At the PET-OMat-S (machine-learned potential) level, hexagonal TiHfCo12Si8 (space group P-6m2, No. 187) shows a formation energy of -0.60 eV/atom. At the DFT (PBEsol) level, triclinic Hg3Cd3S2Se4 (space group P1, No. 1) shows a formation energy of -0.38 eV/atom. At the hybrid DFT (HSE06) level, monoclinic Sn2Au3Pd2 (space group C2/m, No. 12) (remark: doubtful: it includes the strain energy of another functional's geometry) shows a formation energy of -0.33 eV/atom. At the hybrid DFT (HSE06) level, ilmenite-type SnCaO3 shows a formation energy of -2.34 eV/atom. According to DFT (r2SCAN), tetragonal HfSiO4 (space group I41/amd, No. 141) has a formation energy of -3.53 eV/atom. Experiment gives it a formation enthalpy of -3.5422 eV/atom (hafnon (zircon structure), 298 K, drop solution calorimetry). According to DFT (r2SCAN), W2Co3 (space group Fdd2) has a formation energy of 0.24 eV/atom. According to DFT-LDA, trigonal CdBeSSe (space group P3m1, No. 156) (remark: doubtful: it includes the strain energy of another functional's geometry) has a formation energy of -0.61 eV/atom. According to hybrid DFT (HSE06), hexagonal CuCaSb (space group P63/mmc, No. 194) (remark: doubtful: it includes the strain energy of another functional's geometry) has a formation energy of -0.81 eV/atom. At the DFT (PBEsol) level, K2Ir2Te3Se (space group Cm) shows a formation energy of -0.48 eV/atom. At the DFT (PBEsol) level, BaTaNb3O6 (space group I4/mmm) shows a formation energy of -2.55 eV/atom. At the r²SCAN+D3(BJ) level, a 2D form of monoclinic ReMo2Se6 (space group Cm, No. 8) (1 layer) shows a formation energy of -0.45 eV/atom. According to hybrid DFT (HSE06), monoclinic RhLi2K2O4 (space group C2/m, No. 12) has a formation energy of -1.39 eV/atom. At the PBEsol+SOC level, monoclinic Ge6TeS5 (space group Cm, No. 8) (remark: doubtful: it includes the strain energy of another functional's geometry) shows a formation energy of -0.23 eV/atom. At the MS2 level, orthorhombic PbS2 (space group Pnnm, No. 58) (remark: doubtful: it includes the strain energy of another functional's geometry) shows a formation energy of -0.27 eV/atom. According to DFT (r2SCAN), monoclinic Au6Rb4Cs2Sb3As (space group Pm, No. 6) (remark: doubtful: it includes the strain energy of another functional's geometry) has a formation energy of -0.58 eV/atom. At the hybrid DFT (HSE06) level, tetragonal Au2RhSc3 (space group P4/mmm, No. 123) (remark: doubtful: it includes the strain energy of another functional's geometry) shows a formation energy of -0.97 eV/atom. According to hybrid DFT (HSE06), orthorhombic Ti2Hf3C2N3 (space group Imm2, No. 44) (remark: doubtful: it includes the strain energy of another functional's geometry) has a formation energy of -1.51 eV/atom. According to DFT (r2SCAN), tetragonal InAgAu2 (space group I-4m2, No. 119) has a formation energy of -0.15 eV/atom. According to hybrid DFT (HSE06), monoclinic InZn3Eu2 (space group Cm, No. 8) has a formation energy of -0.33 eV/atom. According to DFT (PBEsol), hexagonal In3AuNi2Y3 (space group P-62m, No. 189) has a formation energy of -0.60 eV/atom. At the BEEF-vdW level, tetragonal RhLaGe (space group I41md, No. 109) (remark: doubtful: it includes the strain energy of another functional's geometry) shows a formation energy of -0.87 eV/atom. At the LAK level, Li8O2BrCl3 (space group Amm2) (remark: doubtful: it includes the strain energy of another functional's geometry) shows a formation energy of -2.05 eV/atom. At the r²SCAN+rVV10 level, tetragonal CoTiGe2 (space group P4/nmm, No. 129) shows a formation energy of -0.39 eV/atom. According to MACE-MPA-0 (machine-learned potential), cubic Rh2MgSi (space group Fm-3m, No. 225) has a formation energy of -0.77 eV/atom. At the DFT-LDA level, a 2D form of rhombohedral Te2As2S (space group R-3m, No. 166) (1 layer) shows a formation energy of -0.08 eV/atom. According to DFT (r2SCAN), Zr3Fe2Ir (space group P4/mmm) has a formation energy of -0.36 eV/atom. According to r²SCAN+D3(BJ), Hf3Zr2S6Te4 (space group Cm) has a formation energy of -1.51 eV/atom. At the hybrid DFT (HSE06) level, orthorhombic MoV (space group Pmmn, No. 59) shows a formation energy of -0.11 eV/atom. At the r²SCAN+SOC level, rhombohedral GaIn4Te3Se2 (space group R-3m, No. 166) (remark: doubtful: it includes the strain energy of another functional's geometry) shows a formation energy of -0.40 eV/atom. At the DFT-LDA level, monoclinic Hg3Cd4S6Se (space group Cm, No. 8) shows a formation energy of -0.48 eV/atom. According to hybrid DFT (HSE06), monoclinic GaInAu3Sb (space group P21/m, No. 11) (remark: doubtful: it includes the strain energy of another functional's geometry) has a formation energy of -0.12 eV/atom. According to DFT (PBEsol), Hf5Te4Se4 (space group C2/m) has a formation energy of -1.04 eV/atom.